First-principles data

We ran r2SCAN+rVV10 on the band of the Si-O stretch of OH bonded to Si (mixed with the bend of OH bonded to Si; motion of the slab's own bonds; the higher in wavenumber of 2 such; one mode per cell) at the reacting site after the step O-H* + O-HfCl3* → (O)2HfCl2* + HCl (earlier: HfCl4 binds at O-H and loses Cl as HCl) on amorphous SiO₂ slab bearing 4.1 OH per square nanometer of surface (1.5 nm² cell) (remark: such values missed their lab check in r2SCAN+rVV10; one small patch, and a learned potential made the glass; the product may have lower forms) and found that its band position (harmonic approximation) is 1024 cm⁻¹.
When the band of the rock of SiH2 bonded to Cl and Si (mixed with the motion of the slab's own bonds; one mode per cell) at the reacting site after the step SiH2Cl2(g) → SiH2Cl* + Cl* (at the two atoms of one dimer (bare Si and bare Si)) on Si(001)-2×1 with adsorbed H on all spectator sites (2.4 nm² cell) is calculated with r2SCAN+rVV10 (remark: the product may have lower forms), the band position (harmonic approximation) is 478 cm⁻¹.